Simulation summary

Within r2SCAN0, Cs2KLaCl6 (space group Fm-3m) is found to have a formation enthalpy of -2.53 eV/atom.
MgCN2 (space group I-4m2) was studied in r2SCANh, where its formation enthalpy equals -0.64 eV/atom. When MgCN2 (R-3m) is measured, the formation enthalpy is -60.3 kcal/mol (298 K).